Computed values

adsorbed H atom on N-precovered Mo(110), N precoverage 6.8 × 10¹⁴ cm⁻², lateral cell area: 1.75 nm² by RPBE//rev-vdW-DF2 (remark: the same calculation in rev-vdW-DF2 missed its lab check on clean surfaces; the clean surface's cell may differ in width) -> change in adsorption energy relative to the clean surface (positive = weaker binding) 0.16 eV